Simulation summary

crystal	symmetry	theory	remark	formation energy [eV per atom]
ZrTi6PtSi8	Pm	LDA	doubtful: it includes the strain energy of another functional's geometry	-0.75